HSE run on Si (silicon), Zr interstitial defect, charge 0, spin 1, about C3v symmetry, nucleus: Si with 4 Si at 2.31 to 2.49 Å and 1 Zr at 2.48 Å, 2.48 Å from the atom with the most spin (remark: the ground state is unsure; not fully relaxed; the isotropic part lacks core polarization) finished: ²⁹Si A-tensor principal component of least magnitude = 9.96 MHz, ²⁹Si A-tensor principal component of second-largest magnitude = 11.2 MHz, largest-magnitude principal component of A(²⁹Si) = 11.2 MHz